Calculated properties

crystal; case; functional; result
TiSi2 (Strukturbericht C54), (011) twin boundary, Al on Ti site; most stable site, one solute atom per 1.13 nm², with a the shortest axis and c the longest; r2SCAN; "shortest Al-Si distance from the solute 2.70 Å; shortest Al-Ti distance from the solute 2.99 Å; net Bader charge of the Al solute 1.64 e; aluminum solute atomic volume from Voronoi analysis 16.1 Å3"
Al substituting for Si at the (211) twin boundary in C11b MoSi2; most stable site, one solute atom per 0.85 nm²; r2SCAN; "shortest Al-Si distance from the solute 2.55 Å; shortest Al-Mo distance from the solute 2.69 Å; net Bader charge of the Al solute 1.85 e; aluminum solute atomic volume from Voronoi analysis 15.5 Å3"